Simulation summary

RPBE//rev-vdW-DF2 run on the reaction CH2C* → CH2* + C* on Al/Ni-terminated NiAl(110) (remark: not checked against measurements) finished: reaction energy with each species adsorbed separately = 1.04 eV
RPBE run on Ta at the Rh(111)/α-quartz SiO2(0001) coincidence interface with O-terminated SiO2, one solute atom per 0.81 nm², matched at 13:4 surface cells, rotated by 13.9°, SiO2 strained by -1.5% and -1.5% (remark: not checked against measurements; an idealized interface, with no sites tried inside the SiO2) finished: energy change on moving the solute from a substitutional site in bulk Rh to the most stable segregation site = -1.77 eV
r2SCAN run on HfC (Fm-3m), Cu on C's site finished: q_Bader(Cu) = -0.97 e, atomic magnetic moment of copper = 0.0 Bohr magnetons, trace of the relaxation volume tensor = 9.9 Å³, shortest copper-hafnium distance = 2.50 Å
r2SCAN with HSE06 band edges run on GeSi3 (P-4m2), I on Ge's site, an ordered alloy (remark: a charge may not be stable; such peaks were too low in GaN; this method missed its lab check on levels) finished: PL peak position for radiative electron capture by the +2 charge state = 0.61 eV
PBEsol ΔSCF on HSE06 geometries run on amorphous HfO2 on amorphous In3GaZn2O8, In atom (bonded to 4 O at 2.06 to 2.20 Å and 1 N at 2.20 Å; bonded to the added N; 3.1 Å into the amorphous In3GaZn2O8 from the interface) at N on O's site with added H (charge 0; 2.4 Å into the amorphous In3GaZn2O8 from the interface) in a stack (remark: atoms' shifts narrowly missed their lab check; one small model of the interface; a lower structure may be missing) finished: In 3d core-level shift with respect to the mean binding energy in the interior of a-In3GaZn2O8 without the defect = -0.34 eV, In 3d ΔBE (initial-state part, ref. mean BE inside a-In3GaZn2O8 without the defect) = -0.25 eV, total minus initial-state In 3d BE shift, both measured from the mean line inside the amorphous In3GaZn2O8 with the defect absent = -0.09 eV
r2SCAN+rVV10 run on clean AlAs(110), band of the C-C stretch of CH3 bonded to C (mixed with the rock of CH3 bonded to C; one mode per cell) at the reacting site after the step AsH2C(CH3)3(g) → AsHC(CH3)3* + H* (at two bonded surface atoms (bare Al and bare As)), 1.4 nm² cell (remark: not checked against measurements; the product may have lower forms) finished: IR band intensity per simulation cell (electric field along the surface normal) = 0.3 km/mol
rev-vdW-DF2 with HSE06 band edges run on ordered Hf0.5Zr0.5O2 (#2), Mg in an interstitial position, an ordered alloy, with the pure elements as reservoirs (remark: a lower state may be missing; not checked against measurements) finished: formation energy (EF = Eg/2) = -0.48 eV, defect charge state q (EF at midgap) = 2 e
one-shot HSE06 on r2SCAN+rVV10 orbitals and geometries run on a free-standing (010) film of 6 cation layers cut from polar orthorhombic (Pca21) ZrO2, polar axis c, with 1 × (3 O replaced by 2 N) on each face per 27 Å² cell (remark: not checked against measurements; the k-mesh can miss a band edge) finished: EA (bulk band edge, mean of both faces) = 1.16 eV
r2SCAN run on a-InGaZnO (In:Ga:Zn = 4:2:3) with one O atom replaced by Cl, charge -1, as a chloride ion, with two electrons trapped near it, with Cl bonded to Zn at 2.40 Å, In at 2.48 Å, In at 2.73 Å, In at 2.86 Å (remark: a learned potential made the glass; in a larger cell the conduction band may take its electrons) finished: highest harmonic vibrational frequency of the defect atoms (host fixed) = 310 cm^-1, Bader charge q_Bader of that Cl = -0.66 e
vdW-DF2 run on TiBr4 adsorbed on bare cubic TaN(100), distorted, coverage 0.65 per nm², intact (remark: the thin slab distorts; the surface is metastable, as it has a lower form) finished: shortest interfacial Ti-Ta bond, adsorbate Ti to substrate Ta = 2.90 Å
ωB97M-V//r2SCAN+rVV10 run on β-Si3N4 (0001) surface with NH2 and NH densities of 6.0 and 6.0 nm⁻², respectively, reaction N-H* + HfCp(NMe2)3 → N-Hf(C5H5)(NMe2)2* + HNMe2 (first ligand exchange), 1.50 nm² cell (remark: r2SCAN+rVV10 missed its lab check on barriers) finished: activation barrier relative to the adsorbed state = 1.19 eV, apparent activation energy (TS relative to the separated reactants) = 0.26 eV, barrier for the back reaction of the adsorbed products = 0.43 eV
r2SCAN+rVV10//rev-vdW-DF2 run on reaction Ti(N(CH3)2)2(NH)Cl2* → Ti(N(CH3)2)2Cl2* + NH* on N/Ti-terminated TiN(100) (remark: the same calculation in rev-vdW-DF2 missed its lab check) finished: transition-state energy relative to the adsorbed reactant = 2.31 eV
PBEsol on r2SCAN+rVV10 geometries run on a free-standing (100) film of 6 cation layers cut from polar orthorhombic (Pca21) HfO2, polar axis c, at -3% biaxial strain, bare (remark: not checked against measurements) finished: E_surf (mean of both faces, relative to the equally strained crystal) = 1.68 J/m², relative energy (unstrained monoclinic P21/c bulk taken as zero) = 554.5 meV per cation, relative energy of the identically strained bulk counterpart (unstrained monoclinic P21/c bulk taken as zero) = 138.9 meV per cation, vacuum-level difference ΔE_vac between the two sides (absolute value) = 0.00 eV
PBEsol run on strontium- and titanium-codoped wurtzite AlN, with 4.17% and 4.17% of cation sites occupied, respectively, stress-free, one quasi-random Al44Sr2Ti2N48 cell, single domain (remark: the same calculation in r2SCAN+rVV10 missed its lab check) finished: piezoelectric coefficient d33 = 7.7 pm/V, piezoelectric coefficient d31 = -3.0 pm/V, piezoelectric coefficient d15 = -3.6 pm/V, d33,f piezo coefficient of a clamped thin film (c-axis direction) = 5.54 pm/V
r2SCAN+rVV10 run on OH-terminated amorphous Ta2O5 (4.7 OH nm⁻²), reaction O-H* + HfCpCl3 → O-Hf(C5H5)Cl2* + HCl (HfCpCl3 = trichloro(cyclopentadienyl)hafnium), 1.27 nm² cell (remark: not checked against measurements; one patch of a glass that a learned potential made; other bonds change too; the slab has a lower form) finished: reaction energy from the separated reactants to the adsorbed products = -1.29 eV, overall reaction energy, separated reactants to separated products = -0.77 eV, desorption energy of the gaseous by-product = 0.53 eV
r2SCAN+rVV10 run on Cu(111) slab, initially bare, with F surface coverage of 6.1 atoms per square nanometre, 0.66 nm² cell finished: average Bader charge, before surface modification, on surface Cu atoms that receive 1 added F = -0.03 e, avg. Bader partial charge, surface Cu carrying 1 added F, after modification = 0.21 e, average backbond length to Cu before the modification for surface Cu bound to 1 of the added F (intact backbonds only) = 2.513 Å, mean bond distance from surface Cu carrying 1 added F to its back-bonded Cu neighbors, intact bonds, after modification = 2.508 Å